Calculations on a neutral ruthenium vacancy defect in FeRuCaSi$_2$ (I-4m2) (25 atoms per supercell) with r2SCAN (remark: doubtful: the cells may be in different spin or electronic states, so their differences needn't come from the stated change) yield a density of states within about 0.4 eV of the Fermi level of 0.583 states/eV per atom.
With PBEsol, we obtain for a zirconium-for-titanium substitution in Ni$_4$Ti$_3$ (R-3) (substituted fraction x = 1/12) a density of states within about 0.4 eV of the Fermi level of 0.861 states/eV per atom.
Calculations on an antimony-for-tungsten substitution (10-fold site) in WNbS$_3$Te (Pmm2) (substituted fraction x = 1/4) with optB86b-vdW yield a density of states within about 0.4 eV of the Fermi level of 0.408 states/eV per atom.
Calculations on W$_2$B (I4/mcm) with LDA yield a density of states within about 0.4 eV of the Fermi level of 0.559 states/eV per atom.
Calculations on ordered Hf$_2$TiSi$_{0.5}$Ge$_{1.5}$ (Amm2) with SCAN+rVV10 yield a density of states within about 0.4 eV of the Fermi level of 0.739 states/eV per atom and an energy of mixing from Hf2TiSi2 and Hf2TiGe2 in the P4/mbm structure of 1.197 meV/atom.
Calculations on Ba4Fe3PbO12 (Im-3m) with N12 yield a density of states within about 0.4 eV of the Fermi level of 0.345 states/eV per atom and a largest spin moment on one atom of 2.896 μB.
With PBEsol, we obtain for an aluminum-for-germanium substitution in SnIr$_2$LaGe (P4/nmm) (substituted fraction x = 1/8) a density of states within about 0.4 eV of the Fermi level of 0.599 states/eV per atom.
Calculations on a zirconium-for-copper substitution in CuCa$_2$O$_3$ (Immm) (Zr doping level: 11.1%) with r2SCAN yield a density of states within about 0.4 eV of the Fermi level of 0.198 states/eV per atom.
Calculations on TaTiCrC$_3$ (Cm) with LDA yield a density of states within about 0.4 eV of the Fermi level of 0.399 states/eV per atom, a spin polarisation near the Fermi level of 1.40 % and a largest spin moment on one atom of 0.879 μB.
With PBEsol, we obtain for NbCrCN (P4/mmm) a density of states within about 0.4 eV of the Fermi level of 0.384 states/eV per atom and a largest spin moment on one atom of 2.147 μB.
Calculations on RhCoNb$_6$ (Pm-3) with LAK yield a density of states within about 0.4 eV of the Fermi level of 0.832 states/eV per atom.
With AM05, we obtain for neutral sulfur on the carbon site (next to 3 Hf and 3 Zr) in ordered Hf$_{1.5}$Zr$_{0.5}$CS (P3m1) (32 atoms per supercell) a density of states within about 0.4 eV of the Fermi level of 0.282 states/eV per atom.
Calculations on a neutral Sc-on-W antisite in Sc4WRu5 (P4/mmm) (40-atom cell) with r2SCAN yield a density of states within about 0.4 eV of the Fermi level of 0.569 states/eV per atom.
With r2SCAN+rVV10+SOC, we obtain for Y2Ni3TiGe4 (C222) a density of states within about 0.4 eV of the Fermi level of 0.452 states/eV per atom.
Calculations on Mo$_3$V$_5$ (P4/mmm) with HSEsol yield a density of states within about 0.4 eV of the Fermi level of 0.855 states/eV per atom.
With HSE06, we obtain for a neutral Mg vacancy (next to 4 Mg and 12 Zn) in Mg3AgZn8 (P3m1) (36-atom cell) a density of states within about 0.4 eV of the Fermi level of 0.205 states/eV per atom.
With r2SCAN, we obtain for Y substituting for Ca (next to 6 Ca and 8 Pd) in Ca3LaPd4 (P4/mmm) (1 in 12) a density of states within about 0.4 eV of the Fermi level of 0.378 states/eV per atom.
With TM, we obtain for diamond cubic Sn a density of states within about 0.4 eV of the Fermi level of 0.071 states/eV per atom.
Calculations on neutral cobalt on the nickel site in Ni$_2$Co$_5$Rh (Pmmn) (32 atoms per supercell) with mBEEF yield a density of states within about 0.4 eV of the Fermi level of 0.753 states/eV per atom, a spin polarisation near the Fermi level of -63.91 %, a net spin moment of the cell of 46.89 μB and a largest spin moment on one atom of 1.988 μB.
With HSE12, we obtain for a hafnium-for-zirconium substitution in InMn$_4$Zr (F-43m) (substituted fraction x = 1/4) a density of states within about 0.4 eV of the Fermi level of 0.335 states/eV per atom, a spin polarisation near the Fermi level of -23.66 %, a net spin moment of the cell of 58.64 μB and a largest spin moment on one atom of 4.136 μB.
With r2SCAN+D3(BJ)-ATM+SOC, we obtain for a neutral titanium vacancy defect (site 1 of 2) in Ti$_3$TaC$_4$ (Cmmm) (32 atoms per supercell) a density of states within about 0.4 eV of the Fermi level of 0.236 states/eV per atom.
Calculations on an indium-for-palladium substitution (site 1 of 4) in Ag$_2$Pd$_9$Nb (P4/mmm) (substituted fraction x = 1/18) with HSE06 yield a density of states within about 0.4 eV of the Fermi level of 0.509 states/eV per atom.
With r2SCAN, we obtain for Al$_4$Ti$_{12}$C$_7$P (Pm) (short dopant–dopant distance) a density of states within about 0.4 eV of the Fermi level of 0.341 states/eV per atom and an interaction energy of the pair (negative for attraction) of -0.309 eV.
Calculations on a neutral indium vacancy defect (next to 1 As, 2 In and 3 Sb) in In$_3$AsSb$_2$ (P1) (36 atoms per supercell) with r2SCAN yield a density of states within about 0.4 eV of the Fermi level of 0.364 states/eV per atom.